compound; symmetry; case; functional; remark; result; observed
RuNiSi4; P4/mmm; -; DFT-PBEsol; -; volume 13.9 Å³ per atom; -
zirconium titanium nitride Zr3TiN4; Pm-3m; -; PET-OMat-S (machine-learned potential); -; volume 11.6 Å³ per atom; -
Ga4Te2SeS; P3m1; -; SevenNet-l3i5+D3(BJ) (machine-learned potential); without LO-TO splitting; highest zone-center phonon frequency 274 cm⁻¹; -
Sc5GaN6; C2/m; -; vdW-DF; -; hole mass (harmonic mean over directions) 0.373 m_e; -
Ti4MoAl3; Cm; -; WC; doubtful: the average over energy may be far from the value at the Fermi level itself, and can even change the other way; density of states within about 0.2 eV of the Fermi level 0.808 states/eV per atom; -
tantalum vanadium oxide Ta3VO10; Amm2; on the lattice of Ta3NbO10; PBEsol0; -; calculated smallest direct gap 3.685 eV; -
indium gallium telluride InGaTe2; R-3m; -; DFT-r2SCAN; doubtful: it includes the strain energy of another functional's geometry; formation energy -0.30 eV per atom; -
aluminum indium gallium arsenide AlInGa4As6; Cm; +3.6% biaxial strain in the (001) plane; DFT-PBEsol; doubtful: the gap is so narrow that the bands may be crossed or inverted; calculated smallest direct gap 0.206 eV; -
tungsten arsenide WAs2; C2/m; +3% uniaxial strain along [100]; DFT-PBE; -; "longest distance from As to its first shell of neighbours 3.023 Å; mean transverse strain -0.610 %"; -
NbSSe; P3m1; +1.6% biaxial strain in the (0001) plane; GFN1-xTB (tight binding); -; calculated band gap 0.00 eV; -
SnGeSeTe; P4/mmm; -; DFT (LDA); -; formation energy -0.18 eV per atom; -
NbWS4; P-6m2; -; DFT-r2SCAN; -; density of states within about 0.2 eV of the Fermi level 0.421 states/eV per atom; -
3C-SiC; -; -; r2SCAN+D4; doubtful: it includes the strain energy of another functional's geometry; formation energy -0.38 eV per atom; formation enthalpy = -65.3 kJ/mol, or -0.338 eV/atom (β, cubic, 298 K)
vanadium cobalt silicide VCoSi; P-62m; on the lattice of TiCoSi; DFT-PBEsol; -; calculated band gap 0.00 eV; -
SnSSe; C2/m; +0.5% uniaxial strain along [010]; PBE0@PBE; -; calculated smallest direct gap 2.311 eV; -
hafnium titanium nitride HfTi5N6; P-1; +2.4% biaxial strain in the (100) plane, other dimensions held; DFT-r2SCAN; -; "density of states within about 0.4 eV of the Fermi level 0.410 states/eV per atom; energy relative to the unstrained cell 23.56 meV/atom; mean in-plane stress, positive in tension 14.66 GPa"; -
MnFe2CoNi8; C2/m; -; MEAM (force field); -; "shear modulus (Hill average) 83.56 GPa; Young's modulus (Hill average) 217.9 GPa"; -
AlAgOSe; Pmm2; at 0.5 GPa; PBE+D3(BJ); -; calculated band gap 0.00 eV; -
bcc In; -; -; DFT-PBE; -; "density of states within about 0.2 eV of the Fermi level 0.471 states/eV per atom; mean Fermi velocity 14.91 10⁵ m/s; elastic constant C11 33.64 GPa; elastic constant C12 34.23 GPa; elastic constant C44 8.75 GPa"; -
Ni6BSi2; P-62m; +1.5% shear strain between [1-100] and [11-20]; DFT-PBE; -; "density of states within about 0.2 eV of the Fermi level 0.441 states/eV per atom; energy relative to the unstrained cell 0.614 meV/atom; shear stress 1.253 GPa"; -
Mg4TeSSe2; Pm; -; AM05; -; volume 27.0 Å³ per atom; -
Ru-Al compound RuAl2; I4/mmm; -; DFT-r2SCAN; -; lowest optical phonon at the zone centre (negative if imaginary) 259.3 cm⁻¹; -
Ru3Nb2N5; R-3m; -; PET-OMat-S (machine-learned potential); -; "elastic constant C44 60.05 GPa; Poisson's ratio (Hill average) 0.392; longitudinal speed of sound in a polycrystal 6.431 km/s; transverse speed of sound in a polycrystal 2.713 km/s; elastic Debye temperature 420.9 K"; -
Ge3P4; P63/m; -; DFT-PBE; -; "density 3.359 g/cm³; mean distance to the nearest neighbour 2.364 Å; lattice constant a 10.04 Å; lattice constant c 3.871 Å; mean distance from the P site to its 3 nearest neighbours 2.379 Å"; -